Calculated properties

HSE06-D3//r²SCAN+rVV10 predicts that BF₃ adsorption on Si(100)-2×1 with a single Cl on each atom of every dimer (molecular adsorbate, areal density 0.85 nm⁻²) (remark: not checked against measurements) has an adsorption energy E_ads (negative = exothermic) of -0.14 eV.
ωB97M-V//r²SCAN+rVV10 predicts that HfCp(NMe2)3 adsorbed on α-quartz SiO2(0001) with 9.7 geminal silanols per nm² (coverage 0.70 per nm², intact) (remark: the same calculation in r2SCAN+rVV10 missed its lab check; at best metastable, as a reacted form is lower in r2SCAN+rVV10) has an adsorption energy E_ads (negative = exothermic) of -0.85 eV.
HSE06-D3//r²SCAN+rVV10 gives adsorbed WF₆ on a fluorinated α-Al₂O₃ (0001) surface carrying 15.3 bridging F atoms per nm² (molecular adsorbate, areal density 0.73 nm⁻²) (remark: not checked against measurements) an adsorption energy E_ads (negative = exothermic) of -0.35 eV.
r²SCAN+rVV10 gives atomic F adsorbed on amorphous HfO2 with 6.7 OH per nm² (coverage 0.84 per nm²) (remark: not checked against measurements; one small patch, and a learned potential made the glass) an adsorption energy E_ads (negative = exothermic) of -2.95 eV and a binding energy relative to ½ F₂ (negative = more stable than ½ F₂) of -2.09 eV.